Crystal; Case; Functional; Remark; Core-level C 1s binding-energy shift (relative to C bonded to 3 H and N in gaseous Hnacnac, a mean over 2 such atoms) [eV]; Initial-state part of the C 1s shift (relative to C bonded to 3 H and N in gaseous Hnacnac, a mean over 2 such atoms) [eV]; Final-state (screening) part of the C 1s shift (relative to C bonded to 3 H and N in gaseous Hnacnac, a mean over 2 such atoms) [eV]
OH-terminated α-cristobalite SiO2(101) bearing 4.9 single Si–OH groups per square nanometer; "C atom (in C7H15N2, which has no bond to the surface; bonded to 3 H and N; one of 2 alike) of reacted N,N'-dimethyl-2,4-pentanediimine (enamine) (turned into C7H15N2 (with H from the slab, with no bond to the surface)), surface coverage 0.61 nm⁻²"; r2SCAN ΔSCF on r2SCAN+rVV10 geometries; "not checked against measurements; other products may be lower"; 0.63; 1.25; -0.62